Computed values

SiO$_2$(101) (α-cristobalite, 4.9 single silanols/nm²), band of the Mo-S stretch of SH bonded to Mo (mixed with the Mo-Cl stretch of Cl bonded to Mo; one mode per cell) at the reacting site after the step O-MoCl4* + H2S → O-MoCl3(SH)* + HCl (earlier: MoCl5 binds at O-H and loses Cl as HCl), in-plane cell area of 1.6 nm²
functional: rev-vdW-DF2
remark: such values missed their lab check in r2SCAN+rVV10; the product may have lower forms
harmonic wavenumber: 416 cm-1